Simulation summary

formula & space group & system & functional & result \\
\hline
V2SiO5 & P-1 & ion: Cu, by: interstitial, directions: 1 & a learned potential (on structures that it relaxed and DFT didn't) & copper interstitial migration energy along the most favorable pathway (machine-learning potential) 1.05 eV \\
strontium orthogermanate & Fddd & - & r²SCAN & energy relative to competing phases 22 meV atom⁻¹ \\